Compound	Symmetry	System	Functional	Remark	Ionization energy [eV]	expt.
SnO (tin monoxide)	Pmn2_1	atomically thin sheet, 3 monolayers	rVV10	-	5.16	SnO (P4/nmm): ionisation energy = 4.65 eV (film, p-type, measured in air, photoelectron spectroscopy in air)
ZnSiO3 (zinc metasilicate)	C2/m	(100)-oriented surface, 5.9 Å thick film	DFT (LDA)	-	7.47	-
AgBiO2	C2/m	(010)-oriented surface, 7.1 Å thick film	DFT (LDA)	-	5.17	-
In2SeS	Cm	sheet, 2 layers	r²SCAN+D3(BJ)-ATM	doubtful	6.16	-
Cd5Se2Te3	I-4m2	(100)-oriented surface, 6.7 Å thick film	DFT-PBEsol	-	5.29	-
CdO (cadmium oxide)	F-43m	(110)-oriented surface, 3.5 Å thick film	DFT-PBE	-	5.64	-
WSSe	P-3m1	sheet, 2 layers	DFT-PBE	-	4.47	-
wurtzite InN	P63mc	(11-20) surface, 5.4 Å film	PBE+D3	-	5.20	-
CdZnNCl	R3m	(11-20)-oriented surface, 3.5 Å thick film	PBE+D3	-	5.33	-
wurtzite magnesium telluride	-	(10-10)-oriented surface, 8.0 Å thick film	DFT-r2SCAN	-	6.12	-
InGaAlN3	P2_1	(100)-oriented surface, 9.8 Å thick film	DFT (LDA)	-	5.68	-
Na3Li3Cl4I2	P2/m	(110)-oriented surface, 6.9 Å thick film	DFT-PBE	-	5.93	-
YNbO4 (yttrium niobate)	P2_1	(100)-oriented surface, 15.3 Å thick film	DFT-r2SCAN	-	7.06	-
AlGa5Se3S3	-	sheet	DFT-PBE	doubtful	6.23	-
alpha-quartz SiO2	P3221	(0001) surface, 10.9 Å film	RPBE	-	8.25	SiO2 (amorphous): ionisation energy = 9.4 eV
Cd2Zn3S3Se2	R3m	(11-20) surface, 5.9 Å film	DFT (LDA)	-	6.13	-